| compound | space group | system | method | result | observed |
|---|---|---|---|---|---|
| KSbHf<sub>2</sub>O<sub>6</sub> | #121 | - | MACE-MPA-0 (machine-learned potential) | lowest zone-center optical phonon frequency (negative if imaginary) -145.6 1/cm | - |
| VAlB<sub>4</sub> | #47 | - | DFT (PBE) | lowest zone-center optical phonon frequency (negative if imaginary) 225.2 1/cm | - |
| α-As2Te3 | C2/m | - | DFT-LDA | lowest zone-center optical phonon frequency (negative if imaginary) 47.08 1/cm | - |
| BaAlGe | P-6m2 | +1.5% biaxial strain in the (0001) plane | DFT (PBE) | lowest zone-center optical phonon frequency (negative if imaginary) 49.49 1/cm | - |
| TiMoAl2 | P3m1 | - | PET-MAD-S 1.6 (machine-learned potential) | lowest zone-center optical phonon frequency (negative if imaginary) -112.7 1/cm | - |
| ScPb<sub>2</sub>TaO<sub>6</sub> | #25 | under biaxial strain of +0.5% in the (001) plane | DFT (PBEsol) | lowest zone-center optical phonon frequency (negative if imaginary) -91.05 1/cm; one-third of the trace of the high-frequency dielectric tensor 6.452; long-wavelength refractive index n<sub>∞</sub> averaged over polarisation directions 2.540 | unstrained ScPb2TaO6 (perovskite): refractive index = 2.489 (single crystal, at 590 nm, prism critical angle) |
| WMoS4 | - | sheet | DFT-LDA | lowest zone-center optical phonon frequency (negative if imaginary) 145.9 1/cm | - |
| boron nitride | #42 | biaxially strained by +4.5% in the (010) plane, cell otherwise fixed | GFN1-xTB (tight binding) | lowest zone-center optical phonon frequency (negative if imaginary) 663.1 1/cm | - |
| VMnAl<sub>2</sub>B<sub>2</sub> | #38 | - | PET-OMat-S (machine-learned potential) | lowest zone-center optical phonon frequency (negative if imaginary) 217.9 1/cm | - |
| Li<sub>2</sub>AgCl<sub>3</sub> | #71 | - | MACE-MPA-0+D3(BJ) (machine-learned potential) | lowest zone-center optical phonon frequency (negative if imaginary) 31.73 1/cm | - |
| γ-InSe | R3m | - | MACE-MPA-0+D3(BJ) (machine-learned potential) | lowest zone-center optical phonon frequency (negative if imaginary) 42.91 1/cm | - |
| Li3Sb | Fm-3m | on the lattice of Li3Bi | DFT (PBE) | lowest zone-center optical phonon frequency (negative if imaginary) 138.0 1/cm; one-third of the trace of the high-frequency dielectric tensor 10.43 | - |
| silicon(IV) selenide | #122 | - | DFT (PBEsol) | lowest zone-center optical phonon frequency (negative if imaginary) 65.05 1/cm; one-third of the trace of the high-frequency dielectric tensor 6.838; long-wavelength refractive index n<sub>∞</sub> averaged over polarisation directions 2.615; optical birefringence (extraordinary minus ordinary) 0.021 | - |
| SiGe | P-3m1 | +4.5% biaxial strain in the (0001) plane, other dimensions held | PET-OMAD-S (machine-learned potential) | lowest zone-center optical phonon frequency (negative if imaginary) 48.18 1/cm | - |
| cobalt dichloride | - | two-dimensional (2D) nanosheet, ε<sub>xx</sub> = +1.5%, other strain components zero, x ∥ shortest lattice vector | PW91 | lowest zone-center optical phonon frequency (negative if imaginary) 151.7 1/cm | - |
| Ti<sub>3</sub>Co<sub>3</sub>GeSi<sub>2</sub> | #189 | - | DFT (PBEsol) | lowest zone-center optical phonon frequency (negative if imaginary) 83.70 1/cm | - |
| scandium trifluoride | #164 | under 12 GPa pressure | PET-OMat-S+D3(BJ) (machine-learned potential) | lowest zone-center optical phonon frequency (negative if imaginary) 176.0 1/cm | - |
| ThAu<sub>2</sub> | #191 | under 1.5 GPa pressure | SevenNet-0 (machine-learned potential) | lowest zone-center optical phonon frequency (negative if imaginary) 42.13 1/cm | - |
| rhombohedral elemental antimony | - | - | DFT (PBEsol) | lowest zone-center optical phonon frequency (negative if imaginary) 90.44 1/cm | - |
| 2H-carborundum | #186 | - | Tersoff (force field) | lowest zone-center optical phonon frequency (negative if imaginary) 344.2 1/cm | - |
| ordered Sn<sub>0.75</sub>Si<sub>0.25</sub>O<sub>2</sub> | #148 | - | MACE-MPA-0 (machine-learned potential) | lowest zone-center optical phonon frequency (negative if imaginary) 88.57 1/cm | - |
| PtGe<sub>3</sub>S<sub>2</sub>Se<sub>2</sub> | #44 | - | optB88-vdW | lowest zone-center optical phonon frequency (negative if imaginary) -115.4 1/cm | - |
| ZrSiTe | P4/nmm | +0.5% biaxial strain in the (100) plane | DFT-LDA | lowest zone-center optical phonon frequency (negative if imaginary) 86.79 1/cm | - |
| YIn<sub>2</sub>N<sub>3</sub> | #164 | - | r2SCAN+rVV10 | lowest zone-center optical phonon frequency (negative if imaginary) 103.9 1/cm | - |
| W<sub>2</sub>Hf<sub>3</sub>C<sub>5</sub> | #119 | - | PET-MAD-S 1.6 (machine-learned potential) | lowest zone-center optical phonon frequency (negative if imaginary) 63.34 1/cm | - |
| Ge<sub>2</sub>PBr | - | two-dimensional (2D) nanosheet, ε<sub>biax</sub> = -2% in plane | DFT (PBEsol) | lowest zone-center optical phonon frequency (negative if imaginary) 44.64 1/cm | - |
| Si2GeO6 | C2 | +0.8% biaxial strain in the (010) plane | MACE-MPA-0 (machine-learned potential) | lowest zone-center optical phonon frequency (negative if imaginary) 110.8 1/cm | - |
| RhAl2 | Fm-3m | - | r2SCAN meta-GGA | lowest zone-center optical phonon frequency (negative if imaginary) 246.9 1/cm | - |
| InGaSSe | - | sheet, -1.5% biaxial strain in its plane | DFT-LDA | lowest zone-center optical phonon frequency (negative if imaginary) 52.12 1/cm | - |
| Sr<sub>2</sub>AlBiO<sub>6</sub> | #123 | - | MACE-MPA-0 (machine-learned potential) | lowest zone-center optical phonon frequency (negative if imaginary) -78.60 1/cm | - |
| ordered Hg<sub>0.5</sub>Cd<sub>0.5</sub>S<sub>0.5</sub>Se<sub>0.5</sub> | #156 | - | Stillinger-Weber (force field) | lowest zone-center optical phonon frequency (negative if imaginary) 64.78 1/cm | - |
| NbNO | I41md | at 16 GPa | DFT (PBE) | lowest zone-center optical phonon frequency (negative if imaginary) 84.46 1/cm; one-third of the trace of the high-frequency dielectric tensor 9.202; long-wavelength refractive index n<sub>∞</sub> averaged over polarisation directions 3.034 | - |